r2SCAN predicts that Hg2Ge2P3As (C2, #5) has a shear modulus (VRH average) of 37.75 GPa, an E_Hill of 96.05 GPa, a Poisson's ratio (Voigt–Reuss–Hill average) of 0.272, a v_L (polycrystal) of 4.334 km/s, a polycrystalline transverse sound velocity of 2.424 km/s and a Debye temperature from elastic constants of 282.2 K.